Relaxed structures from a DFT study of Ge on Si's site next to interstitial H in SiC (P63mc)

They can include metastable forms and reference structures, such as a clean host or a free molecule. Learned potentials proposed many of the starting structures, and made any amorphous part.

A periodic cell (C80GeHSi79, charge +1), relaxed in HSE06:
161
Lattice="-6.1558 10.6622 0 7.6948 -2.6655 -10.0772 -12.3116 -5.3311 0" pbc="T T T"
Si -3.089 0.002 -10.068
Si 0.011 0.002 -10.067
Si -4.627 2.663 -10.066
Si -1.539 2.681 -10.053
Si 1.551 2.662 -10.064
Si -3.081 5.343 -10.066
Si 0.003 5.341 -10.067
C -6.159 -5.331 -8.193
C -3.077 -5.333 -8.188
C -7.695 -2.667 -8.189
C -4.618 -2.665 -8.193
C -1.537 -2.663 -8.193
C 1.538 -2.664 -8.19
C 4.614 -2.665 -8.19
C -9.234 -0.002 -8.189
C -6.155 -0.004 -8.191
C -3.079 0 -8.185
C 0.001 0.002 -8.184
C 3.078 0 -8.188
C -10.775 2.661 -8.193
C -7.693 2.66 -8.193
C -4.617 2.665 -8.185
C -1.539 2.67 -8.177
C 1.542 2.664 -8.182
C -6.153 5.332 -8.192
C -3.079 5.333 -8.183
C 0 5.33 -8.185
Si -4.627 -6.226 -7.582
Si -6.157 -3.555 -7.563
Si 0.002 -3.553 -7.563
Si -3.077 -3.547 -7.579
Si -7.695 -0.89 -7.559
Si -4.618 -0.89 -7.559
Si -1.538 -0.887 -7.558
Si 1.541 -0.888 -7.555
Si 4.615 -0.889 -7.559
Si -9.234 1.773 -7.564
Si -6.152 1.771 -7.564
Si -3.078 1.777 -7.553
Si 0.002 1.778 -7.552
Si 3.08 1.775 -7.554
Si -7.685 4.436 -7.582
Si -4.616 4.442 -7.556
Si -1.54 4.446 -7.551
Si 1.54 4.442 -7.555
Si -3.08 7.111 -7.556
Si -0.006 7.106 -7.563
C -7.696 -6.221 -5.662
C -9.234 -3.555 -5.661
C -6.159 -3.557 -5.665
C -3.077 -3.563 -5.674
C -10.773 -0.889 -5.662
C -7.694 -0.89 -5.664
C -4.614 -0.894 -5.664
C -1.539 -0.891 -5.663
C 1.539 -0.89 -5.662
C -12.323 1.769 -5.673
C -9.234 1.775 -5.667
C -6.145 1.767 -5.673
C -3.075 1.773 -5.661
C 0.001 1.776 -5.661
C -10.79 4.427 -5.676
C -7.678 4.426 -5.676
C -4.617 4.44 -5.661
C -1.541 4.44 -5.66
C -6.153 7.105 -5.666
C -3.081 7.107 -5.663
Si -9.235 5.282 -5.19
Si -10.789 2.644 -5.063
Si -7.679 2.644 -5.063
Si -6.166 -5.328 -5.041
Si -7.699 -2.665 -5.04
Si -4.63 -2.665 -5.047
Si -1.525 -2.663 -5.047
Si -9.234 -0.004 -5.042
Si -6.154 -0.006 -5.043
Si -3.076 -0.003 -5.038
Si 0.002 0.001 -5.039
Si 3.076 0 -5.039
Si -4.611 2.662 -5.041
Si -1.538 2.663 -5.038
Si 1.539 2.665 -5.039
Si -6.147 5.334 -5.041
Si -3.077 5.331 -5.039
Si -0.003 5.326 -5.041
Si -4.614 7.997 -5.039
Si -1.544 7.994 -5.041
H -9.22 6.397 -3.75
C -9.238 -5.331 -3.15
C -10.771 -2.663 -3.15
C -12.317 -0.004 -3.152
C -9.233 0.007 -3.152
C -6.151 0 -3.154
C 0.001 0.004 -3.151
C -10.83 2.649 -3.184
C -7.637 2.649 -3.184
C -13.863 2.663 -3.152
C -4.603 2.662 -3.152
C -3.076 5.329 -3.151
C -9.235 5.454 -3.162
C -4.62 7.996 -3.15
C -7.696 -2.663 -3.15
C -4.623 -2.664 -3.147
C -3.076 -0.003 -3.15
C -1.536 2.663 -3.15
C -12.322 5.329 -3.148
C -6.147 5.328 -3.147
C -7.688 7.999 -3.146
Si -10.774 -4.439 -2.52
Si -7.709 -4.439 -2.517
Si -12.312 -1.78 -2.52
Si -9.236 -1.774 -2.52
Si -6.162 -1.768 -2.518
Si -3.077 -1.771 -2.509
Si -13.853 0.887 -2.52
Si -10.783 0.877 -2.522
Si -7.685 0.879 -2.522
Si -4.612 0.888 -2.518
Si -1.538 0.889 -2.519
Ge -9.233 3.521 -2.53
Si -15.396 3.554 -2.519
Si -12.339 3.551 -2.518
Si -6.128 3.55 -2.517
Si -3.07 3.553 -2.519
Si -10.847 6.248 -2.466
Si -7.619 6.248 -2.463
Si -4.604 6.222 -2.516
Si -6.148 8.896 -2.518
C -10.773 -4.441 -0.625
C -12.311 -1.776 -0.625
C -9.234 -1.773 -0.625
C -6.157 -1.772 -0.625
C -13.851 0.888 -0.627
C -10.772 0.895 -0.628
C -7.695 0.897 -0.628
C -4.616 0.889 -0.625
C -1.539 0.889 -0.625
C -15.391 3.553 -0.626
C -12.315 3.556 -0.625
C -9.234 3.574 -0.58
C -6.153 3.556 -0.624
C -3.077 3.555 -0.625
C -13.853 6.221 -0.624
C -10.781 6.224 -0.602
C -7.686 6.223 -0.601
C -4.615 6.22 -0.623
C -9.234 8.885 -0.619
C -6.155 8.886 -0.625
Si -10.773 -2.664 -0.007
Si -7.695 -2.662 -0.004
Si -12.313 0.002 -0.006
Si -9.233 0.004 -0.006
Si -6.155 0.005 -0.001
Si -3.078 0.004 0
Si 0 0.001 -0.005
Si -13.854 2.663 -0.002
Si -4.612 2.665 0.001
Si -1.54 2.666 -0.005
Si -15.392 5.329 -0.005
Si -3.076 5.33 0
Si -4.616 7.997 0

A periodic cell (C80GeHSi79, charge +1), relaxed in HSE06:
161
Lattice="-6.1558 10.6622 0 7.6948 -2.6655 -10.0772 -12.3116 -5.3311 0" pbc="T T T"
C -6.155 -5.33 -8.181
C -3.07 -5.333 -8.208
C -7.7 -2.663 -8.201
C -4.614 -2.658 -8.208
C -1.528 -2.66 -8.209
C 1.536 -2.668 -8.193
C 4.613 -2.67 -8.2
C -9.238 -0.003 -8.198
C -6.161 -0.001 -8.195
C -3.078 0.001 -8.194
C -0.004 -0.001 -8.194
C 3.071 -0.001 -8.2
C -10.773 2.659 -8.202
C -7.698 2.661 -8.196
C -4.618 2.664 -8.194
C -1.539 2.665 -8.193
C 1.536 2.663 -8.195
C -6.155 5.33 -8.194
C -3.079 5.33 -8.194
C -0.002 5.33 -8.195
Si -4.606 -6.231 -7.583
Si 0.001 -3.557 -7.571
Si -6.16 -3.539 -7.582
Si -3.062 -3.545 -7.649
Si -7.701 -0.888 -7.567
Si -4.619 -0.879 -7.577
Si -1.542 -0.887 -7.571
Si 1.534 -0.89 -7.566
Si 4.604 -0.895 -7.576
Si -9.236 1.77 -7.567
Si -6.157 1.776 -7.568
Si -3.078 1.78 -7.565
Si -0.002 1.775 -7.564
Si 3.074 1.774 -7.568
Si -7.688 4.435 -7.577
Si -4.614 4.44 -7.565
Si -1.539 4.442 -7.564
Si 1.536 4.44 -7.565
Si -3.081 7.105 -7.565
Si -0.004 7.106 -7.568
H -4.08 -4.131 -5.785
C -7.749 -6.25 -5.691
C -9.237 -3.559 -5.672
C -3.118 -3.578 -5.718
C -6.149 -3.482 -5.686
C -10.778 -0.894 -5.671
C -7.702 -0.883 -5.671
C -1.563 -0.909 -5.671
C 1.521 -0.894 -5.671
C -4.619 -0.845 -5.677
C -12.317 1.777 -5.672
C -9.233 1.766 -5.671
C -6.153 1.778 -5.672
C -3.075 1.783 -5.67
C -0.008 1.768 -5.67
C -10.708 4.412 -5.686
C -7.658 4.419 -5.677
C -4.612 4.439 -5.67
C -1.539 4.443 -5.67
C -6.185 7.099 -5.671
C -3.094 7.098 -5.67
Ge -6.166 -5.337 -5.028
Si -7.715 -2.652 -5.045
Si -1.53 -2.66 -5.02
Si -4.684 -2.547 -5
Si -9.242 -0.006 -5.046
Si -6.173 0.016 -5.044
Si -3.077 0.02 -5.04
Si -0.01 -0.007 -5.045
Si 3.057 -0.005 -5.047
Si -10.771 2.642 -5.045
Si -7.69 2.642 -5.044
Si -4.615 2.665 -5.044
Si -1.538 2.669 -5.045
Si 1.532 2.66 -5.047
Si -9.164 5.214 -5
Si -6.138 5.322 -5.041
Si -3.077 5.325 -5.045
Si -0.003 5.328 -5.046
Si -4.627 7.994 -5.045
Si -1.555 7.982 -5.047
C -9.237 -5.334 -3.158
C -10.777 -2.67 -3.158
C -7.698 -2.669 -3.157
C -12.315 -0.002 -3.158
C -9.237 -0.003 -3.158
C -6.16 -0.001 -3.157
C -3.081 0.002 -3.155
C -0.008 -0.005 -3.158
C -13.855 2.664 -3.158
C -10.777 2.664 -3.157
C -7.697 2.662 -3.157
C -4.619 2.664 -3.156
C -1.542 2.665 -3.157
C -6.156 5.327 -3.156
C -3.08 5.328 -3.157
C -7.711 7.987 -3.156
C -4.624 7.993 -3.159
C -4.619 -2.66 -3.147
C -12.314 5.329 -3.083
C -9.23 5.326 -3.147
Si -10.778 -4.447 -2.529
Si -7.708 -4.441 -2.508
Si -12.315 -1.779 -2.528
Si -9.24 -1.78 -2.529
Si -6.171 -1.771 -2.514
Si -3.08 -1.768 -2.514
Si -13.854 0.886 -2.528
Si -10.777 0.884 -2.528
Si -7.699 0.886 -2.525
Si -4.621 0.89 -2.523
Si -1.541 0.892 -2.522
Si -12.317 3.542 -2.508
Si -9.236 3.538 -2.514
Si -6.156 3.55 -2.524
Si -15.394 3.551 -2.526
Si -3.079 3.552 -2.524
Si -10.773 6.219 -2.508
Si -7.687 6.212 -2.514
Si -4.617 6.216 -2.525
Si -6.158 8.883 -2.526
C -10.777 -4.448 -0.635
C -12.314 -1.778 -0.631
C -9.234 -1.778 -0.635
C -6.158 -1.779 -0.626
C -13.855 0.888 -0.634
C -10.773 0.889 -0.635
C -7.694 0.889 -0.634
C -4.62 0.886 -0.631
C -1.542 0.888 -0.629
C -12.315 3.547 -0.62
C -15.394 3.551 -0.632
C -9.237 3.553 -0.627
C -6.16 3.553 -0.632
C -3.08 3.552 -0.629
C -13.858 6.22 -0.62
C -10.769 6.221 -0.624
C -7.696 6.217 -0.628
C -4.621 6.217 -0.633
C -9.236 8.884 -0.629
C -6.162 8.88 -0.635
Si -10.773 -2.671 -0.024
Si -7.698 -2.667 -0.005
Si -12.316 0.003 -0.023
Si -9.231 0.001 -0.025
Si -6.157 0 -0.006
Si -3.081 -0.001 -0.008
Si -0.004 -0.005 -0.013
Si -13.857 2.662 -0.007
Si -10.775 2.663 -0.005
Si -7.696 2.664 -0.006
Si -4.621 2.664 -0.01
Si -1.541 2.665 -0.004
Si -15.395 5.326 -0.007
Si -12.314 5.329 -0.006
Si -9.233 5.33 -0.001
Si -6.156 5.328 -0.006
Si -3.083 5.33 -0.012
Si -10.773 7.997 -0.002
Si -7.697 7.995 -0.005
Si -4.621 7.993 -0.01

A periodic cell (C80GeHSi79, charge -1), relaxed in HSE06:
161
Lattice="-6.1558 10.6622 0 7.6948 -2.6655 -10.0772 -12.3116 -5.3311 0" pbc="T T T"
Si -0.002 -5.327 -10.072
Si -7.689 -2.669 -10.065
Si -1.546 -2.67 -10.059
Si 1.536 -2.665 -10.075
Si -9.232 0 -10.074
Si -6.158 -0.005 -10.073
Si -3.076 -0.004 -10.072
Si -0.002 -0.002 -10.075
Si -10.771 2.673 -10.064
Si -7.699 2.665 -10.072
Si -4.618 2.664 -10.073
Si -1.534 2.666 -10.072
Si 1.543 2.666 -10.076
Si -3.076 5.332 -10.073
Si 0.005 5.334 -10.075
C -6.208 -5.361 -8.228
C -3.024 -5.358 -8.238
C -7.672 -2.678 -8.184
C -1.565 -2.68 -8.175
C 1.533 -2.668 -8.186
C 4.609 -2.679 -8.195
C -4.614 -2.606 -8.239
C -9.23 0.001 -8.187
C -6.16 0.005 -8.186
C -3.072 0.01 -8.186
C -0.008 -0.003 -8.187
C 3.061 0 -8.196
C -10.771 2.692 -8.183
C -7.691 2.659 -8.186
C -4.616 2.665 -8.185
C -1.533 2.669 -8.185
C 1.543 2.664 -8.188
C -6.144 5.332 -8.185
C -3.075 5.328 -8.186
C 0.004 5.336 -8.187
Si -0.019 -3.551 -7.558
Si -7.691 -0.904 -7.561
Si -4.616 -0.877 -7.57
Si -1.548 -0.906 -7.559
Si 1.531 -0.889 -7.561
Si 4.596 -0.9 -7.583
Si -9.244 1.787 -7.561
Si -6.159 1.774 -7.558
Si -3.073 1.78 -7.557
Si 0.004 1.775 -7.558
Si 3.097 1.779 -7.564
Si -7.684 4.438 -7.569
Si -4.614 4.442 -7.558
Si -1.532 4.447 -7.558
Si 1.543 4.444 -7.561
Si -3.082 7.104 -7.559
Si 0.012 7.124 -7.563
Si -4.608 -6.116 -7.543
Si -6.062 -3.598 -7.544
Si -3.175 -3.61 -7.533
H -4.618 -4.444 -6.943
C -7.75 -6.251 -5.692
C -9.235 -3.555 -5.664
C -6.17 -3.482 -5.659
C -10.772 -0.888 -5.665
C -7.699 -0.881 -5.663
C -4.612 -0.877 -5.668
C -1.54 -0.886 -5.661
C 1.528 -0.89 -5.665
C -12.312 1.777 -5.664
C -9.228 1.77 -5.663
C -6.155 1.776 -5.662
C -3.075 1.781 -5.663
C 0 1.778 -5.664
C -10.716 4.395 -5.659
C -7.681 4.441 -5.667
C -4.614 4.439 -5.663
C -1.536 4.443 -5.664
C -6.153 7.108 -5.66
C -3.083 7.099 -5.664
C -3.06 -3.544 -5.635
Ge -6.153 -5.329 -5.031
Si -4.61 -2.653 -5.036
Si -1.532 -2.662 -5.032
Si -7.705 -2.65 -5.035
Si -9.231 0.001 -5.044
Si -6.156 -0.001 -5.042
Si -3.078 0.003 -5.043
Si -0.005 0 -5.043
Si 3.065 -0.003 -5.046
Si -10.763 2.649 -5.035
Si -7.694 2.666 -5.042
Si -4.617 2.664 -5.041
Si -1.537 2.667 -5.041
Si 1.54 2.665 -5.042
Si -9.219 5.331 -5.035
Si -6.152 5.331 -5.042
Si -3.079 5.327 -5.042
Si 0.002 5.332 -5.042
Si -4.618 7.995 -5.041
Si -1.546 7.987 -5.046
C -9.232 -5.332 -3.153
C -10.772 -2.665 -3.153
C -12.311 0 -3.153
C -9.233 0 -3.155
C -6.157 -0.001 -3.15
C -3.078 0 -3.152
C 0 0 -3.155
C -13.849 2.667 -3.153
C -7.695 2.665 -3.15
C -4.618 2.665 -3.153
C -1.539 2.665 -3.153
C -3.078 5.331 -3.156
C -7.698 -2.664 -3.143
C -4.616 -2.663 -3.142
C -10.773 2.662 -3.144
C -12.313 5.33 -3.073
C -9.23 5.331 -3.141
C -6.154 5.331 -3.15
C -7.688 8 -3.141
C -4.615 7.997 -3.15
Si -10.773 -4.445 -2.523
Si -7.701 -4.438 -2.501
Si -12.312 -1.777 -2.518
Si -9.233 -1.773 -2.519
Si -6.156 -1.777 -2.516
Si -3.075 -1.777 -2.517
Si -13.853 0.889 -2.523
Si -10.768 0.887 -2.518
Si -7.697 0.887 -2.517
Si -4.618 0.887 -2.52
Si -1.538 0.886 -2.522
Si -12.311 3.546 -2.501
Si -15.388 3.555 -2.519
Si -9.234 3.554 -2.516
Si -6.157 3.554 -2.52
Si -3.08 3.555 -2.522
Si -10.766 6.223 -2.501
Si -7.691 6.221 -2.515
Si -4.615 6.22 -2.517
Si -6.152 8.888 -2.513
C -10.772 -4.448 -0.636
C -12.313 -1.778 -0.627
C -9.229 -1.772 -0.633
C -6.154 -1.777 -0.621
C -13.855 0.891 -0.636
C -10.766 0.89 -0.633
C -7.698 0.887 -0.622
C -4.618 0.887 -0.626
C -1.539 0.882 -0.635
C -12.312 3.548 -0.611
C -15.388 3.554 -0.624
C -9.234 3.555 -0.621
C -6.16 3.554 -0.627
C -3.084 3.556 -0.636
C -13.855 6.222 -0.611
C -10.768 6.221 -0.611
C -7.691 6.221 -0.62
C -4.614 6.219 -0.624
C -9.232 8.883 -0.624
C -6.152 8.889 -0.621
Si -10.761 -2.67 -0.014
Si -12.31 0.012 -0.014
Si -3.077 -0.002 -0.003
Si -4.62 2.667 -0.004
Si -1.55 2.659 -0.01
